Simulation summary

r2SCAN run on Sc5GeTe5 (P-1, No. 2) finished: DOS near E_F (about ±0.4 eV) = 0.306 states/eV per atom
r²SCAN+SOC run on Ba2CuZn7 (P-4m2, No. 115), Ga substituting for Zn (site 2 of 5), 7.14% Ga-doped finished: DOS near E_F (about ±0.4 eV) = 0.520 states/eV per atom
mBEEF run on WPt9Cu2 (P4/mmm, No. 123) finished: DOS near E_F (about ±0.4 eV) = 0.862 states/eV per atom
PBEsol run on YPb3 (Pm-3m, No. 221), Ca substituting for Y, 12.5% Ca-doped (remark: doubtful) finished: DOS near E_F (about ±0.4 eV) = 0.539 states/eV per atom
PBEsol run on La3Pt4ZnCd3 (Cm, No. 8) finished: DOS near E_F (about ±0.4 eV) = 0.537 states/eV per atom, E_mix (ref. La3Pt4Zn4 and La3Pt4Cd4, both Immm) = 3.424 meV atom⁻¹
r²SCAN+D3(BJ) run on 6R-tantalum disulphide (R3m, No. 160), Ti substituting for Ta (site 1 of 2), sublattice concentration 1/8 (remark: doubtful: the cells may differ in a second way, such as a distortion that only some of them made, so their differences needn't come from the stated change) finished: DOS near E_F (about ±0.4 eV) = 0.465 states/eV per atom
PBEsol run on Cu3Au-type MnPt3, Mg substituting for Pt, sublattice concentration 1/24 finished: DOS near E_F (about ±0.4 eV) = 0.798 states/eV per atom, spin polarization P close to the Fermi level = 41.02 %, net spin magnetization integrated over the cell = 33.11 μB, maximum atom-resolved spin moment = 3.761 μB
optB88-vdW run on TaSi (Pnma, No. 62) finished: DOS near E_F (about ±0.4 eV) = 0.538 states/eV per atom